DFT results

- Sc2TiB6 (P6/mmm): r²SCAN Im ε_inter at ħω = 0.5 eV 34, Im ε_inter at ħω = 0.75 eV 11, Im ε_inter at ħω = 1 eV 4.7, Im ε_inter at ħω = 1.25 eV 2.2, Im ε_inter at ħω = 1.5 eV 2.6, Im ε_inter at ħω = 2 eV 13
- Sc5Sn3S (P6_3/mcm): r²SCAN wavelength at the reflectance minimum 400 nm, reflectance at the local minimum of the reflection spectrum 38 %
- C4H12I5N (C2/c): r2SCAN+rVV10 shifted to the HSE06 gap long-wavelength refractive index 2.51, electronic contribution to the dielectric constant 6.31, index of refraction n for 589 nm light 4.72, double refraction at long wavelengths 1.138, birefringence at a wavelength of 589 nm 3.925, direct optical absorption onset E_onset at 1 μm⁻¹ 1.95 eV
- C4H14GaN (Pnma): r2SCAN+rVV10 electron occupation of the 4p subshell per gallium atom 1.8, occupied Ga 4p band centre relative to the VBM -0.46 eV, electron occupation of the 2p subshell per carbon atom 3.2, occupied C 2p band centre relative to the VBM -3.56 eV